A neutral Mo self-interstitial in MoPO4 (No. 63) (48-site supercell, all Δμ = 0 relative to the elemental phases) was studied in DFT-r2SCAN (remark: not the ground state; doubtful), where its E_f equals 5.08 eV.
A neutral vacancy on the Nb sublattice (next to 4 Al, 6 Nb and 4 W) in Nb5W4Al (No. 123) (40-site supercell, all Δμ = 0 relative to the elemental phases) was studied in DFT-PBEsol, where its E_f equals 2.65 eV.
Within DFT-r2SCAN, a neutral Zn-on-Cr antisite defect in MnZnCr4S8 (No. 216) (28-site supercell, all Δμ = 0 relative to the elemental phases) is found to have an E_f of 2.07 eV.
A neutral vacancy on the Nb sublattice (site 1 of 5) in Nb14MoIn (No. 123) (32-site supercell, all Δμ = 0 relative to the elemental phases) was studied in DFT-PBEsol, where its E_f equals 2.52 eV.
Within MACE-MPA-0 (machine-learned potential), a neutral vacancy on the Pd sublattice (site 3 of 5) in HfPd14Ag (No. 123) (32-site supercell, all Δμ = 0 relative to the elemental phases) is found to have an E_f of 1.29 eV.
Within DFT-r2SCAN, a neutral vacancy on the Se sublattice in Pd3Se (No. 1) (supercell of 32 atoms, under selenium-rich conditions) is found to have an E_f of 1.49 eV.
A neutral vacancy on the Y sublattice (next to 2 Ni and 5 Pt) in Y3Pt2Ni (No. 11) (24-site supercell, all Δμ = 0 relative to the elemental phases) was studied in DFT-HSE06 (remark: doubtful: it includes the strain energy of another functional's geometry), where its E_f equals 3.78 eV.
Within PET-OMat-S (machine-learned potential), a neutral Ni-on-Ag antisite defect in NiAgAl2 (No. 123) (32-site supercell, all Δμ = 0 relative to the elemental phases) is found to have an E_f of -0.75 eV.
Within DFT-r2SCAN, a neutral Pt-on-Te antisite defect in a sheet of PtPd2Te3Se3 (36-site supercell, all Δμ = 0 relative to the elemental phases) is found to have an E_f of 1.83 eV.
Within DFT-PBEsol, a neutral N interstitial in Ti4N (Cmmm) (30-atom cell, Ti-rich) is found to have an E_f of -0.37 eV.
A neutral vacancy on the O sublattice in hafnon (HfSiO4) (36-site supercell, all Δμ = 0 relative to the elemental phases) was studied in DFT-PBEsol, where its E_f equals 5.84 eV.
Within MACE-MPA-0 (machine-learned potential), a neutral As-on-Sb antisite defect (site 2 of 4) in Ga7BAs4Sb4 (No. 1) (32-site supercell, all Δμ = 0 relative to the elemental phases) is found to have an E_f of -0.33 eV.
Within PET-OMAD-S (machine-learned potential), a neutral vacancy on the Zr sublattice (next to 3 Pd, 12 Zn and 1 Zr) in Zr3PdZn8 (No. 8) (36-site supercell, all Δμ = 0 relative to the elemental phases) is found to have an E_f of 2.34 eV.
A neutral B-on-Pd antisite defect in Ba2Pd6BSb (No. 12) (30-site supercell, all Δμ = 0 relative to the elemental phases) was studied in MACE-MPA-0 (machine-learned potential), where its E_f equals 1.48 eV.
Within DFT-HSE06, a neutral Li interstitial in Y6VO12 (R-3) (38-atom cell, from the pure elements) (remark: doubtful: it includes the strain energy of another functional's geometry) is found to have an E_f of -3.98 eV.
Within SevenNet-l3i5 (machine-learned potential), a neutral vacancy on the Zn sublattice in MgTi2Pd4Zn (No. 166) (32-site supercell, all Δμ = 0 relative to the elemental phases) is found to have an E_f of 1.24 eV.
A neutral vacancy on the Ca sublattice in CaNi4Sb2 (No. 136) (28-site supercell, all Δμ = 0 relative to the elemental phases) was studied in DFT-HSE06 (remark: doubtful: it includes the strain energy of another functional's geometry), where its E_f equals 2.12 eV.
A neutral Te vacancy (site 3 of 3) in NbW3S5Te3 (P3m1) (36-atom cell, from the pure elements) was studied in optB86b-vdW (remark: doubtful: it includes the strain energy of another functional's geometry), where its E_f equals 1.40 eV.
A neutral Mo-on-Ti antisite defect (next to 11 Mo and 3 Ti) in Ti3Mo13 (No. 38) (supercell of 32 atoms, under titanium-rich conditions) was studied in DFT-r2SCAN, where its E_f equals 0.34 eV.
A neutral vacancy on the Hf sublattice (site 3 of 3) in Hf3Zr2TaN6 (No. 156) (48-site supercell, all Δμ = 0 relative to the elemental phases) was studied in DFT-PBEsol, where its E_f equals 2.88 eV.
Within DFT-r2SCAN, a neutral vacancy on the P sublattice (site 3 of 8) in In3Al5P8 (No. 160) (48-site supercell, all Δμ = 0 relative to the elemental phases) is found to have an E_f of 2.85 eV.
Within DFT-HSE06, a neutral vacancy on the Al sublattice (next to 8 Al and 4 V) in NbVAl6 (No. 123) (32-site supercell, all Δμ = 0 relative to the elemental phases) (remark: doubtful: it includes the strain energy of another functional's geometry) is found to have an E_f of 2.75 eV.
Within DFT-r2SCAN, a neutral vacancy on the vanadium sublattice (site 1 of 2) in V3Sn (No. 123) (supercell of 32 atoms, under vanadium-rich conditions) is found to have an E_f of 2.26 eV.
A neutral Ta vacancy (next to 2 Mo, 2 Ta and 4 W) in Ta5W5Mo2 (C2/m) (36-atom cell, from the pure elements) was studied in PET-OMAD-S (machine-learned potential), where its E_f equals 3.71 eV.